compound	space group	method	magnetization M [μ_B/atom]
hexagonal AgAu	P-6m2	DFT (r2SCAN)	0.0
tetragonal GdOsH8	I4mm	DFT (r2SCAN)	0.0
orthorhombic Rb2InBrCl2	Immm	DFT (r2SCAN)	0.0
tetragonal Sr2YbTl2H2	I4/mmm	DFT (r2SCAN)	0.0
tetragonal BaTeS2	P-421m	r2SCAN+rVV10	0.0
tetragonal LiMgBN2	I-4m2	DFT (r2SCAN)	0.0
tetragonal Ra2SrBr6	I4/mmm	r2SCAN+rVV10	0.0
tetragonal Ti4PdSb	I422	DFT (r2SCAN)	0.0
Zr3IrPt2Ga3	P-62m	DFT (r2SCAN)	0.0
Ba3Sc2O5Te	P4/mmm	DFT (r2SCAN)	0.0
orthorhombic BaNi2Si2	Cmcm	DFT (r2SCAN)	0.0
rhombohedral AgSe	R-3m	r2SCAN+rVV10	0.0
tetragonal KNb2O5	I41/amd	DFT-PBEsol	0.0
hexagonal Ba2Pt2I	P63/mmc	DFT (LDA)	0.0
Ag2Hg9Sb4I8	P-4	DFT (r2SCAN)	0.0
LaAsTe	Pnma	DFT (r2SCAN)	0.0